DFT results

gas-phase reaction Ge(nPr)4 → GeH(nPr)3 + propene; PBE0-D3(BJ) (remark: not checked against measurements); ΔH_298K for the reaction: 116.7 kJ mol⁻¹; entropy of reaction, ΔS_rxn (T = 298 K, P = 1 bar): 189 J/(mol K)
vapor-phase conversion of RhCl(CO)₂ to Rh(CH₃CH(CH₃)O)(CO)₂ by protonolysis with CH₃CH(CH₃)OH (byproduct HCl); ωB97M-V//ωB97X-D3(BJ) (remark: this method missed its lab check on transition metals' reaction enthalpies); 298 K reaction enthalpy: 48.6 kJ mol⁻¹; reaction Gibbs free energy (T = 100 °C, p = 1 bar): 66.9 kJ mol⁻¹; reaction Gibbs free energy (T = 200 °C, p = 1 bar): 72.1 kJ mol⁻¹; reaction Gibbs free energy (T = 300 °C, p = 1 bar): 77.3 kJ mol⁻¹; reaction Gibbs free energy (T = 400 °C, p = 1 bar): 82.4 kJ mol⁻¹
gas-phase reaction MoO2Br2 + Si(OH)3(Si(OH)3) → Mo(OSi(OH)3)2Br2, second reactant: a molecular model of an oxygen vacancy, which is an Si-Si bond; surface modeled: silica; PBE0-D3(BJ)//ωB97X-D3(BJ) (remark: not checked against measurements; the new group bends back onto the metal, which a surface may not allow); 298 K reaction enthalpy: -294.8 kJ mol⁻¹
gas-phase reaction AlH2(dmap) → AlH(CH3N(CH3)CH2CH(CH2)O) + H2, dmap: 1-dimethylamino-2-propoxide; ωB97M-V//PBE0-D3(BJ) (remark: not checked against measurements); ΔH_298K of reaction: 131.6 kJ mol⁻¹
the gas-phase oxidative addition Ir(acac)(CO)2 + SiH2Cl2 → Ir(SiH2Cl)(acac)Cl(CO)2, acac: acetylacetonate; PW6B95-D3(BJ)//ωB97X-D3(BJ) (remark: the same calculation in ωB97M-V missed its lab check on transition metals' reaction enthalpies); 298 K reaction enthalpy: 6.7 kJ mol⁻¹
gas-phase reaction SeH(NEtMe) → SeH2 + MeN=CHMe; r2SCAN-D4//PBE0-D3(BJ) (remark: not checked against measurements); ΔH_298K for the reaction: 0.0 kJ mol⁻¹
addition channel of the gas-phase WOF₄ + HI reaction leading to W(OH)F₄I; CCSD(T)//ωB97X-D3(BJ) (remark: not checked against measurements); 298 K reaction enthalpy: 35.4 kJ mol⁻¹
gas-phase reaction Hf(vinyl)(NMe2)3 → HfH(NMe2)3 + C2H2; ωB97M(2)//PBE0-D3(BJ) (remark: not checked against measurements); ΔH_298K for the reaction: 177.6 kJ mol⁻¹
gas-phase reaction (CH3)2NNH2 → N(CH3)2 + NH2; RPBE//PBE0-D3(BJ) (remark: not checked against measurements); ΔH_298K of reaction: 216.8 kJ mol⁻¹
gas-phase reaction Si3H8 → SiH3SiH2 + SiH3; ωB97M(2)//PBE0-D3(BJ) (remark: not checked against measurements); ΔH_298K of reaction: 315.4 kJ mol⁻¹
the gas-phase ligand exchange MoF6 + SiH2I2 → MoF5I + SiH2FI; PW6B95-D3(BJ)//ωB97X-D3(BJ) (remark: not checked against measurements); 298 K reaction enthalpy: -24.2 kJ mol⁻¹
the gas-phase reaction Ti(CH3)2Cp2 → Ti(CH3)Cp2 + CH3; ωB97M(2)//PBE0-D3(BJ); ΔH_298K of reaction: 190.0 kJ mol⁻¹